Calculated properties

Task: estimate the HSE06 result for half-Heusler ThNiSn.
Answer: calculated band-gap energy 0.56 eV

Q: What does PBE give for CeScOs$_{2}$Si$_{4}$ [#71]?
A: The calculated band-gap energy is 0.00 eV.

Q: What does r²SCAN give for KHS [P4/nmm]?
A: The calculated band-gap energy is 3.79 eV.

Q: What does HSE06 give for MnSO$_{4}$ (manganous sulfate) [#31]?
A: The calculated band-gap energy is 6.17 eV.

Q: What does r2SCANh give for Na$_{3}$TaS$_{4}$ (sodium tetrathiotantalate) [#114]?
A: The calculated band-gap energy is 3.19 eV.

Task: estimate the PBE result for Cs$_{5}$GdO$_{4}$ [#146].
Answer: calculated band-gap energy 1.54 eV

Task: estimate the r²SCAN result for Zr2Ti4Ag3 [I4/mmm].
Answer: calculated band-gap energy 0.00 eV

Q: What does DD-r2SCANH give for BeCO$_{3}$ (beryllium carbonate) [#40]?
A: The calculated band-gap energy is 10.84 eV.

Task: estimate the HSE06 result for NaCu$_{2}$InI$_{6}$ [#6].
Answer: calculated band-gap energy 0.31 eV

Q: What does GW (G0W0@r2SCAN) give for MgS (magnesium monosulfide) [#194]?
A: The calculated band-gap energy is 4.91 eV.

Q: What does r2SCAN+rVV10 give for (H$_{3}$O)KSO$_{4}$ [#9]?
A: The calculated band-gap energy is 5.90 eV.

Task: estimate the HSE06 result for Zn$_{3}$(SO$_{4}$)$_{2}$(TeO$_{3}$) [#1].
Answer: calculated band-gap energy 5.74 eV

Task: estimate the r2SCAN+rVV10 result for PaOF$_{3}$ [#63].
Answer: calculated band-gap energy 3.53 eV

Task: estimate the PBE result for Ba$_{3}$PbS [#62].
Answer: calculated band-gap energy 0.38 eV

Task: estimate the r²SCAN result for Sr$_{4}$HgSn$_{2}$ [#166].
Answer: calculated band-gap energy 0.29 eV

Q: What does HSE06 give for BaLuCuS$_{3}$ [#63]?
A: The calculated band-gap energy is 2.07 eV.